Compound, Symmetry, Case, Method, Hole effective mass (harmonic mean over directions) [m₀], Strain energy per atom [meV/atom], Longitudinal stress in uniaxial tension (+) or compression (−) [GPa]
ordered Cd0.25Zn0.75O, Cm, uniaxially strained by +1% along [100], PBE, 0.228, 0.365, 0.942